formula & symmetry & system & functional & result \\
\hline
HfSiO4 & I41/amd & P on Si's site next to a vacancy of O, charge +1, atom: Hf with 7 O at 2.04 to 2.25 Å, 2.2 Å from the defect & r²SCAN & Bader charge of Hf (ground state) 2.69 e; change in the Bader charge of Hf (from the perfect crystal) -0.05 e \\
baddeleyite-type HfO₂ & - & Hf-site In complexed with Hf-site Mg, charge -1 & r²SCAN & Bader charge of Hf (one atom 4.5 Å from the defect's centre) 2.65 e \\